Computed values

r2SCAN+rVV10 gives trigonal Li2ZnSe2 in P3m1 an average partial charge on lithium by Bader partitioning of 0.89 e, an average partial charge on zinc by Bader partitioning of 0.76 e and an average partial charge on selenium by Bader partitioning of -1.27 e.
r2SCAN+rVV10 gives monoclinic C13H14F3NO3 in P2_1 a hole effective mass along the a axis of 4.0 m_0 and a hole mass along the b-axis of 7.8 m_0.
r²SCAN gives hexagonal TiSb in P6_3/mmc an atomic volume of 21.8 Å^3/atom.
r²SCAN gives CaAg5Al7 in Imm2 a density of states at the Fermi energy of 0.24 per eV per atom.
r²SCAN gives cubic TaRh2Cu in Fm-3m an E_form of -0.49 eV per atom.
r2SCAN+rVV10 gives monoclinic Rb2CaThS4 in P2/m an effective electron mass in the b direction of 0.56 m_0, an electron effective mass along [101] of 0.61 m_0 and a me* at 6° from [10−1] of 2.8 m_0.
r²SCAN gives orthorhombic AgPtInO4 in Imma an energy above hull (E_hull) of 103 meV/atom, an E_coh of 4.13 eV per atom, a volumetric mass density of 8.47 g cm⁻³ and a DFT+SOC formation energy of -0.957 eV per atom.
r2SCAN+rVV10 predicts that Cs3PuSb2Te6 in C2/m has an average partial charge on cesium by Bader partitioning of 0.75 e, an average partial charge on plutonium by Bader partitioning of 1.61 e, an average partial charge on antimony by Bader partitioning of 0.74 e and an average partial charge on tellurium by Bader partitioning of -0.89 e.
r²SCAN gives orthorhombic Y4Ni13C4 in Cmmm (remark: metallic, and in good metals electrons carry most of the heat) a Pugh ratio (K/G) of 2.43, a speed of sound (longitudinal) of 6.02 km/s, a transverse wave speed cT of 3.11 km/s, an average elastic wave velocity vm of 3.48 km/s, a Debye temperature (ΘD) of 444 K and an amorphous limit of the lattice thermal conductivity of 1.3 W/m·K.
r2SCAN+rVV10 gives YMgSb in I4/mmm a theoretical Eg (with SOC) of 0.00 eV.
r²SCAN gives cubic CaNiSi in P2_13 a density of states at the Fermi energy of 0.20 per eV per atom.
r2SCAN+rVV10 predicts that monoclinic CuPtCl4 in C2/c has an energy above hull (E_hull) of 60 meV/atom, an E_coh of 3.23 eV per atom, a volumetric mass density of 4.79 g cm⁻³ and a DFT+SOC formation energy of -0.644 eV per atom.
r²SCAN gives monoclinic Mn3Al4 in C2/m an E_form of -0.18 eV per atom.
r2SCAN+rVV10 predicts that Ca5Si2Te2 in Cmce has an atomic volume of 27.5 Å^3/atom.
r2SCAN+rVV10 gives orthorhombic FrAgPuS3 in Cmcm a net magnetization of 0.28 T.
r2SCAN+U predicts that Mn2FeGaO6 in P1 has an electron density-of-states effective mass of 1.6 m_0, an effective density of states in the conduction band at 300 K of 5e+19 per cm³, a ΔE to next CB (same spin) of 0.72 eV, an energy separation to the opposite-spin conduction band minimum of 2.38 eV, an effective hole mass of 2.2 m_0 and a m*_DOS,h of 2.7 m_0.